{"formula": "amorphous Al3O3N network", "case": "reaction Al-O + H2 → Al-H + H-O of one molecule with one Al-O bond, at one 1.76 Å bond picked as typical, with the attacked Al bonded to 2 O and 2 N, and the leaving O to 3 Al at angles of 93° and 137° to the bond, with the molecule beside it, before it reacts", "xc": "r2SCAN+rVV10", "remark": "a learned potential made the glass", "leaving-group distance d(Al–O_lg) at the attacked Al [Å]": 1.77, "Al–H distance (attacked atom to the molecule's attacking atom) [Å]": 2.79, "distance d(H–H) between the molecule's attacking atom and the atom being transferred [Å]": 0.75, "O(leaving)–H(transferred) distance [Å]": 3.29}